DFT results

intermetallic TaRh2Zn (#139); PET-OMAD-S (machine-learned potential); ΔHf -0.58 eV per atom
intermetallic TiAg2In (#99); PET-OMAD-S (machine-learned potential); ΔHf -0.05 eV per atom
lanthanum nickel antimonide La2NiSb (#38), lattice fixed to that of Sc2NiSb; r2SCAN meta-GGA; lowest zone-center optical phonon frequency (negative if imaginary) 37.58 1/cm
Ba2CdWO6 (I4/m), at 4 GPa; N12-SX; average volume per atom 14.4 A^3/atom
In3GaSe6 (R3); HSE06 hybrid DFT; ΔHf -0.55 eV per atom
orthorhombic palladium monosilicide, (001) in-plane biaxial strain of -3%; PET-OMAD-S (machine-learned potential) (remark: without LO-TO splitting); highest phonon wavenumber at q = 0 (without LO–TO splitting) 387 1/cm
gallium vanadate (#82); LDA+U (remark: doubtful); hole effective mass mh* harmonically averaged over directions 4.471 mₑ
Cl4Cs2I2Te (#139), at p = 4.5 GPa; HSE06 hybrid DFT; theoretical Eg 1.84 eV
Ti3RuRh2 (P4/mmm); DFT (PBEsol); lowest zone-center optical phonon frequency (negative if imaginary) 98.72 1/cm
vanadium ruthenium silicide VRu2Si (#225), at p = 2.5 GPa; PBEsol+DMFT (remark: not the ground state); maximum dynamically screened moment of a d shell in the paramagnetic state 0.719 μ_B; largest instantaneous d-shell magnetic moment 1.914 μ_B; quasiparticle mass enhancement factor m*/mb 1.712
GeO4Ti (#9); r2SCAN meta-GGA; average distance from the Ti site to its 4 nearest neighbors 1.802 angstrom
Al3P2As (P3m1); DFT (PBEsol); bulk modulus B 82 GPa
GaHgSTe (#164); HSE06+D3(BJ); lowest zone-center optical phonon frequency (negative if imaginary) 16.74 1/cm
Mn5Fe (P-62m), +1.12% shear strain between [11-20] and [1-100]; optB88-vdW; average DOS within approximately ±0.2 eV of the Fermi level 1.292 states/eV per atom
intermetallic TiNbRu2 (#123); HSE06 hybrid DFT; ΔHf -0.66 eV per atom
Br4S3SeZn4 (#1); HSEsol; theoretical Eg 2.99 eV